{"formula": "F occupying the oxygen site in a-InGaZnO₄ cooled from the melt at 270 K/ps", "case": "O site, defect-free cell: d(O–Ga) = 1.87 Å, d(O–Zn) = 2.03, 2.05 Å, d(O–In) = 2.26 Å", "xc": "HSE06 (relaxed in HSE06)", "remark": "a learned potential made the glass; not checked against measurements; one site in one model; includes a lasting rearrangement of the glass", "(+/-) defect level below the bottom of the conduction band [eV]": -0.46}